crystal  system  functional  remark  fraction of reflected electrons with conserved in-plane wavevector  interband reflection fraction for electrons
H-adsorbed NiAl(100) (CsCl prototype, Al-terminated, one adsorbate atom per supercell)  A = 131 Å² per surface cell  r²SCAN  not checked against measurements  0.96  0.00
Al adatom on fcc Ir(111), one per surface cell  A = 102 Å² per surface cell  r²SCAN  not checked against measurements  0.67  0.44
Si-terminated fluorite CoSi2(111) roughened by 0.75 monolayer of its own atoms on random lattice sites  slab cut with its surface layer 0.77 Å above the adjacent (Co) layer, cell cross section 147 Å², mean of 2 samples  r²SCAN  not checked against measurements  0.36  0.57
Ru(0001) surface of hcp Ru with one chemisorbed H atom per cell  A = 101 Å² per surface cell  r²SCAN  not checked against measurements  0.92  0.16
S adatom on fcc Rh(111), one per surface cell  A = 100 Å² per surface cell  r²SCAN  not checked against measurements  0.66  0.40
NiSi(010) (MnP structure) roughened with 0.25 ML of native adatoms randomly placed on lattice sites  2 structures sampled and averaged, surface repeat unit of 114 Å²  r²SCAN  not checked against measurements  0.39  0.63
single Ru adatom per surface supercell on Al-terminated θ-phase CuAl₂(110)  cut with its top layer 1.35 Å above the next (Al) layer, termination variant 1, 163 Å² surface cell  r²SCAN  not checked against measurements  0.65  0.30
Si adatom on fcc Cu(111), one per surface cell  A = 89 Å² per surface cell  r²SCAN  not checked against measurements  0.49  0.00
bcc W(110) surface with one Ti adatom per surface cell  A = 114 Å² per surface cell  r²SCAN  not checked against measurements; a lower electronic state was found but not used  0.60  0.25
bcc Mo(100) roughened by 0.5 monolayer of its own atoms on random lattice sites  mean of 2 samples, 159 Å² surface cell  r²SCAN  not checked against measurements; the bare face reconstructs in this cell  0.32  0.45